According to BEEF-vdW, the (10-11) corundum-type vanadium sesquioxide surface (4.0 Å thick film) (remark: doubtful: it includes the strain energy of another functional's geometry) has an E_surf of 1.19 J/m2.
At the HSE06+D3 level, a sheet of MgBi2Te4 in R-3m (2 layers) shows a computed E_g of 1.35 eV.
At the DFT-r2SCAN level, the (010) double perovskite Ca2NiWO6 surface (8.3 Å thick film) shows an E_surf of 1.48 J/m2.
At the DFT-PBEsol level, D03 Ta3W in Fm-3m shows a density of electronic states g(E) within roughly 0.2 eV on either side of the Fermi level of 1.017 states/eV per atom and an average v_F of 6.357 10⁵ m/s.
At the DFT-r2SCAN level, W on the vanadium site in alpha-copper(II) orthovanadate in P-1 (1 of 4 replaced) shows a total spin magnetic moment of the cell of 5 μ_B and a maximum site-projected spin moment of 0.629 μ_B.
At the DFT-r2SCAN level, CaScCu2Ge2 in P-3m1 shows a volume of 18.2 Å3/atom.
According to DFT-PBEsol, vanadium on a lattice site (site 1 of 4) in manganese in I-43m (1 of 29 replaced) (remark: doubtful) has an energy of substitution of -0.59 eV.
At the r2SCAN+SOC level, PdW15 in R-3m (two widely spaced dopants) shows a density of electronic states g(E) within roughly 0.4 eV on either side of the Fermi level of 0.510 states/eV per atom.
At the TPSSh level, GaAlBAs2P in C2 (remark: doubtful: it includes the strain energy of another functional's geometry) shows an energy of mixing ΔE_mix (reference states: GaAlBP3 and GaAlBAs3, both in space group Imm2) of 10.04 meV per atom.
At the DFT (LDA) level, the neutral Li interstitial in ZrSnPt2S8 in P3m1 (36-site supercell, all Δμ = 0 relative to the elemental phases) (remark: doubtful: it includes the strain energy of another functional's geometry) shows a formation energy of -2.00 eV.
At the DFT-PBEsol level, the (100) Fe7Si surface in I4/mmm (9.8 Å thick film) shows an E_surf of 2.73 J/m2.
At the r2SCAN+rVV10 level, a neutral Co vacancy (site 2 of 2) in NbW2MoCo8 in P-4m2 (24-site supercell, all Δμ = 0 relative to the elemental phases) (remark: doubtful: it includes the strain energy of another functional's geometry) shows a formation energy of 1.95 eV.
According to r2SCAN+D3(BJ), Mn substituting for Si in orthorhombic SiSe2 in Ibam (1 in 12) has a unit cell dimension a of 5.843 Å, a cell parameter along the b axis of 9.766 Å, a c lattice constant of 5.869 Å, an average distance from the dopant site to its 4 nearest neighbors of 2.345 Å and a per-atom volume change ΔV/V_0 of -0.455 %.
At the DFT-r2SCAN level, the (001) La2Sb surface in P4/nmm (9.0 Å thick film) shows an E_surf of 0.69 J/m2.
According to v2-sregTM, the (11-20) surface of Ca4S3 in R-3m (9.9 Å film) has a workfunction of 2.52 eV.
At the DFT-r2SCAN level, a neutral O vacancy in Ba2LuBiO6 in Fm-3m (30-atom cell) shows an average outward relaxation of the first-neighbor shell around the defect of 0.045 Å and a largest displacement magnitude among host-lattice atoms of 0.387 Å.
According to GW (G0W0 from r2SCAN), Co on the Sc site in orthorhombic perovskite scandium aluminate (1 of 8 replaced) (remark: doubtful) has a computed widest DOS gap near the Fermi level E_F of 2.777 eV.
According to rVV10, Zr on the In site (4-fold site) in In3AlSe6 in Cm (1 of 12 replaced) has an energy of substitution of -2.08 eV.
According to DFT-PBEsol, orthorhombic calcium zirconate in Pnma has a conduction-band effective mass of 0.83 mₑ.
According to PET-MAD-S 1.6 (machine-learned potential), FrLiZnPo2 in I-4m2 has a lowest optical-branch frequency at the BZ center (negative for an imaginary mode) of 38.64 cm-1.
At the DFT (LDA) level, Ti on the In site (site 8 of 8) in In8PAs6Sb in Cm (1 of 16 replaced) (remark: doubtful: the moment doesn't fit the electron count, so bands are partly filled on this k-mesh) shows a total spin magnetic moment of the cell of 0.872 μ_B and a maximum site-projected spin moment of 0.616 μ_B.
At the DFT-PBEsol level, Hf6PdRhCo2Cu2Al6 in P-6 shows an energy of mixing ΔE_mix (reference states: Hf3RhCoCuAl3 and Hf3PdCoCuAl3, both in space group P-6) of -0.090 meV per atom.
At the DFT (LDA) level, a neutral Pt vacancy in Ti3Pt2PdZn2Al in Amm2 (27-site supercell, all Δμ = 0 relative to the elemental phases) (remark: doubtful: it includes the strain energy of another functional's geometry) shows a formation energy of 4.24 eV.
According to HISS+SOC, the (100) LaRuCoB2 surface in I-4m2 (9.4 Å thick film) has a workfunction of 4.05 eV.